{"compound": "AlNbO4", "space_group": "P2/c", "system": "+2% biaxial strain in the (100) plane", "method": "DFT-r2SCAN", "lowest optical phonon frequency at Γ (imaginary shown as negative) [cm⁻¹]": 146.4, "mean electronic dielectric constant ε∞": 4.640, "zero-frequency electronic refractive index (directional average)": 2.154}